Simulation summary

Crystal, Symmetry, Case, Functional, Remark, Result
HgPtCs2Br6, "I4/mmm, tetragonal", "(100) surface, 7.8 Å film", HSE06 hybrid DFT, -, computed smallest direct gap 2.803 eV
CrPd14Te, P4/mmm, "neutral Pd vacancy (site 4 of 5), 32-atom cell", HSE06 hybrid DFT, -, density of states within about 0.4 eV of the Fermi level 0.660 states/eV per atom; spin polarisation near the Fermi level 38.13 %; largest spin moment on one atom 3.719 μB
MgPb2Se3, P-3m1, "(10-10) surface, 10.8 Å film", DFT (PBEsol), -, ionization energy 4.47 eV
Cd2STe, "I-42d, tetragonal", -, r2SCAN meta-GGA, -, elastic constant C33 61.42 GPa; elastic constant C44 23.25 GPa; Poisson's ratio (Hill average) 0.357; longitudinal speed of sound in a polycrystal 3.631 km/s; transverse speed of sound in a polycrystal 1.710 km/s; elastic Debye temperature 184.5 K
Na2KPO3S, "Cm, monoclinic", "point defect Sb_S, 1 in 4", HSE06 hybrid DFT, -, lattice constant a 7.966 Å; lattice constant b 8.059 Å; lattice constant c 5.544 Å; mean distance from the doped site to its nearest neighbour 2.445 Å; change in volume per atom 5.254 %
SnMn4O8, "C2/m, monoclinic", "point defect Va_O^{0} (site 3 of 3), 26-atom cell, from the pure elements", r2SCAN meta-GGA, not the ground state, formation energy 3.78 eV
RhTaZr2, "P4/mmm, tetragonal", "(110) surface, 4.6 Å film", r2SCAN+rVV10, -, surface energy 1.99 J/m²
Hg2Cd2STe3, "Pmm2, orthorhombic", "point defect Hg_Cd^{0} (next to 2 S and 2 Te), 32-atom cell", r2SCAN0, -, computed widest gap near the Fermi level 1.401 eV; computed gap between filled and empty levels 1.401 eV